DFT results

Within HSE06, the Cr_Al defect in α-aluminium oxide (charge -1, spin 2, about C1 symmetry, nucleus: O with 3 Al at 1.80 to 1.91 Å and 1 Cr at 2.02 Å, 2.02 Å from the atom with the most spin) is found to have a principal ¹⁷O hyperfine value (smallest in size) of -3.66 MHz, a principal ¹⁷O hyperfine value (middle in size) of -4.20 MHz, a principal ¹⁷O hyperfine value (largest in size) of -5.32 MHz and a core-polarization part of the isotropic ¹⁷O hyperfine coupling of 0.77 MHz.
Within HSE06, In on Hf's site next to In on Hf's site in monoclinic HfO2 (P21/c) (charge -1, spin 1/2, about C1 symmetry, nucleus: O with 3 Hf at 2.04 to 2.15 Å, 2.74 Å from the atom with the most spin) (remark: this charge is never the stable one) is found to have a principal ¹⁷O hyperfine value (smallest in size) of -0.74 MHz, a principal ¹⁷O hyperfine value (middle in size) of -1.11 MHz, a principal ¹⁷O hyperfine value (largest in size) of -27.5 MHz and a core-polarization part of the isotropic ¹⁷O hyperfine coupling of 7.39 MHz.
Within HSE06, the Al_Si–H_i pair in zircon-type hafnium(IV) silicate (charge +1, spin 1/2, about C1 symmetry, nucleus: O with 1 Si at 1.64 Å and 2 Hf at 2.17 to 2.31 Å, 2.77 Å from the atom with the most spin) is found to have a principal ¹⁷O hyperfine value (smallest in size) of -0.01 MHz, a principal ¹⁷O hyperfine value (middle in size) of 0.12 MHz, a principal ¹⁷O hyperfine value (largest in size) of -13.1 MHz and a core-polarization part of the isotropic ¹⁷O hyperfine coupling of 3.40 MHz.
The Ni_Zr defect in monoclinic zirconium oxide (P2_1/c) (charge 0, spin 1, about C1 symmetry, nucleus: O with 3 Zr at 2.05 to 2.20 Å, 4.08 Å from the atom with the most spin) was studied in HSE06 (remark: a lower, rearranged state exists), where its principal ¹⁷O hyperfine value (smallest in size) equals -0.83 MHz, its principal ¹⁷O hyperfine value (middle in size) equals -1.02 MHz, its principal ¹⁷O hyperfine value (largest in size) equals -11.9 MHz and its core-polarization part of the isotropic ¹⁷O hyperfine coupling equals 2.96 MHz.
Al on Hf's site next to Al on Zr's site in HfZrO4 (Pc) (polar orthorhombic phase, Hf and Zr in alternate (001) planes, charge -1, spin 1/2, about C1 symmetry, nucleus: O with 1 Al at 1.99 Å, 1 Zr at 2.40 Å and 1 Hf at 2.42 Å, with the most spin) was studied in HSE06 (remark: this charge is never the stable one), where its principal ¹⁷O hyperfine value (smallest in size) equals 74.6 MHz, its principal ¹⁷O hyperfine value (middle in size) equals 74.9 MHz, its principal ¹⁷O hyperfine value (largest in size) equals -299 MHz and its core-polarization part of the isotropic ¹⁷O hyperfine coupling equals 107 MHz.
Within HSE06, the Hf_Si–Cu_i pair in quartz (silicon(IV) oxide) (P3_221) (charge 0, spin 1/2, about C1 symmetry, nucleus: O with 2 Si at 1.63 to 1.64 Å and 1 Cu at 2.17 Å, 2.17 Å from the atom with the most spin) (remark: this charge is never the stable one) is found to have a principal ¹⁷O hyperfine value (smallest in size) of -23.3 MHz, a principal ¹⁷O hyperfine value (middle in size) of -23.4 MHz, a principal ¹⁷O hyperfine value (largest in size) of -29.6 MHz and a core-polarization part of the isotropic ¹⁷O hyperfine coupling of 1.05 MHz.